First-principles data

β-TaON (gap: HSE06, wavelength: 633, pitch: 285, height: 948) was studied in r2SCAN+rVV10 with the gap of HSE06, with independent particles, where its n (film, λ = 633 nm) equals 2.79 and its film k at 633 nm equals 0.00.